amorphous ZrO2 on amorphous Al2O3, O atom (bonded to 3 Zr at 2.02 to 2.15 Å; 2.8 Å from the defect's centre; 4.3 Å into the amorphous ZrO2 from the interface) at an O vacancy (charge +2; 5.6 Å into the amorphous ZrO2 from the interface) in a stack | PBEsol ΔSCF on HSE06 geometries (remark: atoms' shifts narrowly missed their lab check; one small model of the interface; includes a wider rearrangement of the stack) | O 1s core-level shift relative to the same atom in the defect-free structure 0.37 eV | initial-state component of the O 1s CLS vs. the same atom in the defect-free cell 0.39 eV | contribution of final-state screening to the oxygen 1s XPS shift compared with the same atom without the defect -0.02 eV
TS for gas-phase protolytic ligand exchange between Al(CH3)2Cl and (CH3)2NNH2 forming Al(CH3N(CH3)NH)(CH3)Cl with release of CH4, singlet path | ωB97X-D3(BJ) | H···C separation in the nascent bond 1.42 Å | Mayer bond order (MBO) of the H–C bond being formed 0.45
glassy Y2Si2O7, one N2 molecule, at one cell's bottleneck, in a ring of 3 Y, 2 Si and 5 O atoms, centred 1.74 Å from the nearest atom of the undisturbed glass, closest contact N to O 2.27 Å | transition-state theory on r2SCAN+rVV10 (remark: not checked against measurements; a learned potential made the glass; bonds of the glass change; a lower path may be missing; uncertain by an order of magnitude or more; a real film may be far more permeable) | log10 permeability coefficient (mol m⁻¹ s⁻¹ Pa⁻¹) for that cell at 25 °C, dilute gas -61.6 | log10 permeability coefficient (mol m⁻¹ s⁻¹ Pa⁻¹) for that cell at 200 °C, dilute gas -44.5 | log10 permeability coefficient (mol m⁻¹ s⁻¹ Pa⁻¹) for that cell at 400 °C, dilute gas -35.8 | log10 permeability coefficient (mol m⁻¹ s⁻¹ Pa⁻¹) for that cell at 900 °C, dilute gas -26.9
adsorbed Pd cluster of size n = 4 on an isolated MoS2 monolayer with a 1/16 fraction of S vacancies in its top S plane, lowest form found, unreacted with the surface | DFT-PBEsol (remark: the same calculation in r2SCAN+rVV10 missed its lab check; the flat form isn't level) | formation energy per atom relative to the bulk metal 0.99 eV | per-atom atomization energy of the supported cluster, to free atoms and the bare surface 3.45 eV
(111)-oriented β-PbF2 surface, reaction Pb* + 2 F* + H(Me2amd)(g) → Pb vacancy + PbF(Me2amd)(g) + HF(g) (Me2amd = N,N'-dimethylacetamidinate) at a top Pb atom (originally bonded to 7 F), 1.35 nm² cell | ωB97M-V//r2SCAN+rVV10 (remark: r2SCAN+rVV10 missed its lab check on which materials etch; may include a rearrangement of the surface; the vacancy's form may be peculiar to r2SCAN+rVV10) | overall reaction energy per atom removed 2.99 eV
bare Cu(111), surface Cu atom (bonded to 9 Cu, and to N of the adsorbate; 0.2 Å above the adsorbate-free surface's top heavy atom) beside intact adsorbed (3-aminopropyl)triethoxysilane, coverage 0.67 per nm² | PBEsol ΔSCF on r2SCAN+rVV10 geometries (remark: its lab check passed, but had no case like this) | binding energy of the Cu 2p3/2 photoemission line (zero at the Fermi level, calibrated using one measured line) 932.53 eV | ΔBE(Cu 2p3/2) vs. the substrate peak -0.28 eV
beta-Si3N4 [P63/m, hexagonal], C substitutional on Si adjacent to a Hf substitutional on Si (C(Si)–Hf(Si)), net spin 1 μB at charge -1 and 0 μB at charge -2 | HISS (remark: it has rearranged away from the named sites) | mass-weighted structural difference ΔQ = (Σ mi ΔR_i²)^½ between charge states -1 and -2 6.18 amu^½ Å | largest single-atom relaxation between charge states -1 and -2 1.17 Å
the aqueous cleavage of the Zr-N bond of ZrF3-NH2 (a cluster model of the oxidised surface of a nitride of Zr) by OH⁻, 3 further explicit waters, etchant at 1 mol/L, hydrolysis | LC-ωPBE-D3(BJ)/SMD//B3LYP-D4 (remark: this method missed its lab check; the metal has fewer neighbors than in many solids, so may react far more easily than its film; the metal may hold too few waters; ωB97M-V's barriers on metals are below measured ones) | free energy of activation ΔG_act (25 °C, max. rise from reactants or any prior minimum) 50.4 kJ/mol | log10 of the Eyring rate constant per bond (s⁻¹) at 25 °C and 1 M etchant 4.0
zinc-blende BAs, P interstitial (P(i)), charge +1, no free-carrier scattering, 1e20 defects/cm³, 300 K, relaxation-time approximation | PBEsol (partly with r2SCAN force constants) + T-matrix and Boltzmann transport (remark: the same calculation in r2SCAN missed its lab check on dopants that give free carriers; from a small supercell, whose images affect the defect strongly) | 50% accumulation frequency of the lattice thermal conductivity 4.3 THz | phonon mean free path at 50% cumulative thermal conductivity 92 nm
bond-breaking step CH3CH2OH* → CH3CH2O* + H* on chlorine-precovered molybdenum (110), 8.9 Cl nm⁻², 1.12 nm² cell | rev-vdW-DF2 (remark: not checked against measurements; the layer rearranges into a higher form than its reference, and a lower one may exist) | reaction energy at infinite separation of the adsorbed species -0.59 eV
amorphous oxide of In and Ga in the atomic ratio 1:1, O atom (bonded to 2 In and 1 Ga at 1.84 to 2.17 Å), defect-free, quenched sample 5 | HSE06 on r2SCAN geometries (remark: such values missed their lab check; a learned potential made the glass) | ¹⁷O quadrupole coupling C_Q (eQV_zz/h) 6.44 MHz
amorphous oxide of In and Ga in the atomic ratio 2:1, O atom (bonded to 4 In; 2.92 Å from the defect) at interstitial H (charge +1; as a hydroxyl; nearest metals In at 2.6 Å, In at 2.8 Å, In at 2.8 Å, Ga at 3.3 Å and In at 3.6 Å) | DFT-r2SCAN (remark: not checked against measurements; a learned potential made the glass; without the cell's charged background, about 0.2 eV higher per unit of positive charge; with the core hole its sign may differ) | initial-state O 1s binding energy relative to the average for oxygen in the defect-free film -0.33 eV | O 1s BE shift (initial state only, same atom, defective minus pristine) -0.10 eV
C [Fd-3m, cubic], Sb on C's site at the intrinsic stacking fault on (111), charge 0, with its carrier, as in a heavily doped crystal | HSE06 on r2SCAN geometries (VASP) (remark: not checked against measurements; the cell has little or no gap) | E_seg at the site nearest the fault plane, negative for binding -0.567 eV
exchange reaction TiH2Br2(g) + BH3(g) → TiH3Br(g) + BH2Br(g) | CCSD(T)//ωB97X-D3(BJ) (remark: not checked against measurements) | ΔrH(298 K) 128.4 kJ/mol
4H-SiC [P63mc], interstitial C next to interstitial F, in its lowest form at each charge | DFT-r2SCAN (remark: not checked against measurements) | P_min (q = -2, EF at VBM), lowest principal value of the elastic dipole tensor Pij (P > 0 for expansion) 20.9 eV | middle eigenvalue of the elastic dipole tensor, charge state -2, EF at the valence band maximum (positive for lattice expansion) 24.1 eV | largest principal elastic dipole component, q = -2, Fermi level referenced to and set at the VBM (positive sign for lattice dilation) 32.9 eV
GaAs, Rh substitutional on Ga (Rh(Ga)), net spin 0 μB at charge +2 and 1 μB at charge +1 | HISS (remark: one charge would lose its carrier to a band; such barriers missed their lab check, and real ones can be far lower) | hole capture barrier Eb (classical, CCD, initial charge state q = +1) 0.06 eV | Marcus hole-capture barrier, q = +1 0.05 eV
BPSG with an atomic ratio B:P:Si = 3:2:14 (modeled as Si28B6P4O75), reaction Si-O + HCl → Si-Cl + H-O of one molecule with one Si-O bond, at one 1.6 Å bond picked for a low product, with the attacked Si bonded to 4 O, and the leaving O to 1 B and 1 Si at an angle of 140° to the bond, with the molecule beside it, before it reacts | r2SCAN+rVV10 (remark: the glass is a bond-switching model) | distance between the attacked Si and the leaving O 1.60 Å | internuclear distance r between the attacked silicon and the chlorine of the attacking molecule 4.11 Å | interatomic distance between the reacting molecule's Cl and the migrating H 1.31 Å | leaving O–transferred H separation 3.38 Å
diamond-cubic Ge [Fd-3m], As on Ge's site next to a vacancy of Ge, at the measured lattice, charge 0, spin 1/2, about Cs symmetry | DFT-HSE06 (remark: probably depends on the cell's size; sensitive to the k-mesh) | total spin population on the As atoms 0.01 electrons | total spin population on the Ge atoms 0.99 electrons
bare W(110), C atom (bonded to H, 2 C and Ru; one of 5 alike) of intact adsorbed RuCpEt(CO)2, coverage 0.88 per nm² | r2SCAN+rVV10 | carbon–hydrogen bond length 1.08 Å | bonded C–C distance 1.43 Å | carbon–ruthenium bond length 2.22 Å | z − z(top heavy atom of the adsorbate-free surface) 4.3 Å
perovskite BaZrO3 with 1 Ga_Zr and 1 Nb_Zr substitutions in 8 formula units, lowest arrangement found, stress-free, space group C2/m | DFT-PBEsol (remark: not checked against measurements) | lowest optical phonon frequency ω(Γ) for the 40-atom cell with no LO-TO correction 42 1/cm | highest optical phonon frequency at q = 0 (40-atom cell, no non-analytical correction) 805 1/cm
alpha-quartz SiO2 [P3221], S on O's site next to Zr on Si's site, net spin 0 μB at charge 0 and 1 μB at charge -1 | DFT-HSE06 | mass-weighted structural difference ΔQ = (Σ mi ΔR_i²)^½ between charge states 0 and -1 4.58 amu^½ Å | largest single-atom relaxation between charge states 0 and -1 0.37 Å
2H-MoTe2:V (P63/mmc, 12.5% Mo-site substitution, [V] = 1.6×10²¹ cm⁻³), bulk layered crystal, periodic array of neutral dopants, at the undoped r2SCAN+rVV10 lattice, no spin-orbit coupling | r2SCAN on r2SCAN+rVV10 geometries (remark: not checked against measurements; the band is ill-defined at some k-points; the mass is rough, as the band is strongly mixed) | Fermi velocity relative to that of the undoped band, corrected for supercell zone folding 0.92
BN [F-43m, cubic], B on the N site (B(N)), charge 0, spin 1, about Cs symmetry, nucleus: B with 3 N at 1.53 to 1.55 Å and 1 B at 1.73 Å, 1.73 Å from the atom with the most spin, mean of 2 alike | DD-PBE0 on HSE06 geometries (remark: the ground state is unsure) | isotropic ¹¹B hyperfine coupling constant 47.5 MHz | axial part b of the boron-11 hyperfine tensor (where A∥ = a + 2b) 13.6 MHz | nuclear quadrupole coupling constant of ¹¹B 0.40 MHz | spin-up minus spin-down electron count in the atom's Voronoi cell 0.263 electrons
amorphous oxide of Ga and Zn in the atomic ratio 1:1, Zn atom (bonded to 4 O; 3.57 Å from the defect) at interstitial H (charge -1; as a hydroxyl; nearest metals Zn at 2.2 Å, Zn at 2.5 Å, Ga at 2.7 Å, Ga at 2.8 Å and Ga at 3.0 Å) | DFT-r2SCAN (remark: not checked against measurements; a learned potential made the glass; metals trap two of the electrons; without the cell's charged background, about 0.2 eV higher per unit of positive charge; with the core hole its sign may differ) | initial-state Zn 1s binding energy relative to the average for zinc in the defect-free film 0.47 eV | Zn 1s BE shift (initial state only, same atom, defective minus pristine) -0.02 eV